Computed values

Task: estimate the r2SCAN meta-GGA result for an O atom (bonded to 2 Ga and 1 Zn; 3.40 Å from the defect) at interstitial H (charge -1; as H on metal; nearest metals Ga at 1.6 Å, Ga at 2.6 Å, Ga at 2.7 Å, Ga at 2.8 Å and Zn at 2.9 Å) in amorphous Ga-Zn oxide (Ga:Zn = 5:1) (remark: not checked against measurements; a learned potential made the glass; usually not the lowest form at this charge; without the cell's charged background, about 0.2 eV higher per unit of positive charge; with the core hole its sign may differ).
Answer: O 1s XPS binding energy shift (initial-state approximation) referenced to the mean of all O sites in the defect-free film -0.03 eV and defect-induced initial-state shift in the O 1s binding energy of the same atom 0.23 eV

Q: What does RPBE//rev-vdW-DF2 give for the elementary step cyclo[CCHCH(O)CHCH]* → cyclo[CCCHCH(O)CH]* + H* on the Ir(100) surface (remark: not checked against measurements)?
A: The reaction energy with each species adsorbed separately is -0.04 eV.

Q: What does ωB97M-V/C-PCM//B3LYP-D4 give for Si-Si cleavage by OH⁻(aq) in SiGe modeled as the Si(OH)3-Si(GeH3)3 cluster (1 M etchant, 3 more waters treated explicitly, associative channel) (remark: this method missed its lab check)?
A: The reactant-complex free energy at 25 °C, referenced to the free reactants is -19.6 kJ mol⁻¹, the free energy of TS1 (Si–O formation with H transfer) relative to the isolated reactants at 25 °C is 32.4 kJ mol⁻¹, the free-energy difference at 25 °C (first intermediate, an adduct, minus separated reactants) is 8.9 kJ mol⁻¹, the ΔG(IM2) relative to isolated reactants (bond cleaved, new group on central atom, T = 25 °C) is -65.1 kJ mol⁻¹, the ΔG(separated reactants → H-transfer TS3) at 25 °C is -35.1 kJ mol⁻¹ and the relative Gibbs energy of the post-reaction complex (25 °C, separated reactants as zero) is -96.5 kJ mol⁻¹.

Task: estimate the HSE06 hybrid DFT result for the Sn-O pair (Sn_In–O_i) in cubic indium sesquioxide (minimum-energy configuration at every charge state) (remark: the pair may not be bound; not checked against measurements).
Answer: relaxation volume of the defect with charge +2, electron chemical potential at the VBM 9.7 Å3 and relaxation volume for q = +2, EF at the CBM 21.5 Å3

Task: estimate the r2SCAN molecular dynamics result for the recoil ejection of F from the surface of GaN(0001) at an F coverage of 3/4 relative to the outermost Ga atoms (T = 0 K, cell area A = 1.05 nm², E_recoil = 6.17 eV, outward and ⊥ surface, F bound to 2 substrate Ga atoms, height −0.50 Å relative to the topmost atom, single trajectory).
Answer: net potential-energy increase ΔEp after 6.99 fs 0.95 eV, net potential-energy increase ΔEp after 14.96 fs 2.48 eV, net potential-energy increase ΔEp after 22.93 fs 3.56 eV, net potential-energy increase ΔEp after 34.74 fs 4.48 eV and net potential-energy increase ΔEp after 49.34 fs 4.85 eV

Task: estimate the r2SCAN+rVV10 result for a surface W atom (bonded to H and 10 W, and to 2 C and Ru of the adsorbate; 0.3 Å above the adsorbate-free surface's top heavy atom) beside intact adsorbed RuCpEt(CO)2 on clean W(110) (0.88 nm⁻² coverage).
Answer: d(W–H) 1.92 Å, minimum bond distance r_min(W–W) 2.68 Å, longest W–W bond 3.31 Å, shortest W–C_ads bond distance 2.39 Å, maximum W–C bond distance to the adsorbate 2.47 Å and substrate–adsorbate bond distance d(W–Ru) 2.76 Å

Q: What does DD-r2SCAN give for Rh on Ge's site in diamond-cubic Ge [Fd-3m] (in its lowest form at each charge)?
A: The relaxation volume of the defect with charge +1, electron chemical potential at the VBM is -3.4 Å3, the relaxation volume for q = +1, EF at the CBM is 4.3 Å3, the dE_f/dε_∥ ((001) biaxial strain, tension positive, charge state +1, EF = E_VBM) is 21 meV/% and the strain derivative of the defect formation energy under uniaxial tension along [110], charge state +1, Fermi level at the VBM is 10 meV/%.

Task: estimate the r2SCAN meta-GGA result for an O atom (bonded to 2 In, 1 Ga and 1 Zn; 3.80 Å from the defect) at interstitial H (charge +1; as a hydroxyl; nearest metals In at 2.5 Å, In at 2.7 Å, In at 2.8 Å, Zn at 2.9 Å and Zn at 3.1 Å) in In-Ga-Zn oxide (amorphous, 2:1:3 metal atomic ratio) (remark: not checked against measurements; a learned potential made the glass; without the cell's charged background, about 0.2 eV higher per unit of positive charge; with the core hole its sign may differ).
Answer: O 1s XPS binding energy shift (initial-state approximation) referenced to the mean of all O sites in the defect-free film -0.04 eV and defect-induced initial-state shift in the O 1s binding energy of the same atom -0.04 eV

Q: What does one-shot HSE06 on r2SCAN+rVV10 orbitals and geometries give for a freestanding (101)-oriented ZrO2 thin film 8 cation layers thick, cut from the ferroelectric orthorhombic Pca2_1 phase (polar c axis, 37 Å² surface cell with 4 H2O adsorbed per face and 1 H⁺ moved from the P+ face to the P− face) (remark: not checked against measurements; the bare film is only metastable)?
A: The total adsorption energy E_ads of H2O per cell, referenced to the clean film (negative = exothermic) is -9.633 eV.

Task: estimate the r2SCAN+rVV10 result for one HCl molecule in amorphous GeS2 (at one cell's lowest site, centred 3.38 Å from the nearest atom of the undisturbed glass, closest contact H to S 2.23 Å, at rest) (remark: a learned potential made the glass; for the intact gas, which may also react with the glass).
Answer: Bader charge q_mol of the molecule -0.05 e, bond distance within the molecule 1.310 Å, max. glass-atom displacement 0.11 Å and energy cost of deforming the glass 0.02 eV

Q: What does DD-PBE0 on HSE06 geometries give for F incorporated on the C sublattice complexed with vanadium incorporated on the Si sublattice in 4H-silicon carbide [P63mc, hexagonal] (4H polytype, charge +1, spin 3/2, on the hexagonal site of C and the quasi-cubic site of Si, about C1 symmetry, nucleus: V with 3 C at 2.00 to 2.04 Å and 1 F at 2.05 Å, part of the defect and with the most spin) (remark: not checked against measurements; this charge is never the stable one; a state with opposed spins is lower; the ground state is unsure; the sign means little, as η is near 1)?
A: The quadrupole coupling constant e²qQ/h for ⁵¹V is -5.77 MHz.

Q: What does DD-PBE0 on HSE06 geometries give for the Sn-Sr pair (SnHf–SrHf) in monoclinic hafnium dioxide (charge -1, spin 1/2, about C1 symmetry, nucleus: Sr with 7 O at 2.27 to 2.52 Å, part of the defect, 4.45 Å from the atom with the most spin) (remark: this charge is never the stable one; the isotropic part lacks core polarization)?
A: The isotropic ⁸⁷Sr hyperfine coupling constant is -11.8 MHz and the axial hyperfine constant b(⁸⁷Sr) (with A∥ = a + 2b) is -3.51 MHz.